DFT results

formula	symmetry	system	theory	lowest optical phonon at the zone centre (negative if imaginary) [cm⁻¹]
ordered K0.5Rb1.5PdH2	#38	-2.4% uniaxial strain along [010]	MACE-MPA-0 (machine-learned potential)	42.05
SnMgTe2	#166	at 1 GPa	PET-OMAD-S (machine-learned potential)	50.08